P-type carriers in tetragonal Ag2MgSnSe4 in I-42m was studied in HSE06 with spin–orbit coupling, where its absolute Seebeck coefficient S(T = 900 K) at doping level N = 1e+18 cm⁻³ equals 665 μV/K, its absolute Seebeck coefficient S(T = 900 K) at doping level N = 1e+19 cm⁻³ equals 514 μV/K, its absolute Seebeck coefficient S(T = 900 K) at doping level N = 1e+20 cm⁻³ equals 322 μV/K and its absolute Seebeck coefficient S(T = 900 K) at doping level N = 1e+21 cm⁻³ equals 160 μV/K.